Computed values

α-cristobalite SiO2(101) with 4.9 single silanols per nm², band of the torsion of OH2 bonded to La (mixed with the torsion of OH bonded to Si; one mode per cell) at the reacting site before the step La-O-H* + HfCl4 → La-O-HfCl3* + HCl (earlier: LaCp3 binds at O-H and loses Cp as CpH, then H2O replaces the grafted group's Cp with OH, releasing CpH (twice)), 1.6 nm² cell
functional: r2SCAN+rVV10
remark: other bonds also changed, which the equation doesn't show; less sure, as it couples to atoms that were held
contribution of the assigned motion to the band: 52 %